{"formula": "bare wurtzite ZnO(10-10)", "case": "O atom (in CHO2; bonded to C, and to Zn of the surface; one of 2 alike) of reacted HCOOH (split into CHO2 (on Zn) and H (on O)), coverage 0.75 per nm²", "xc": "r2SCAN+rVV10", "remark": "other products may be lower", "bonded O–C distance [angstrom]": 1.25, "bond length between adsorbate O and surface Zn [angstrom]": 1.98, "height z (z = 0 at the top heavy atom of the adsorbate-free surface) [angstrom]": 1.8}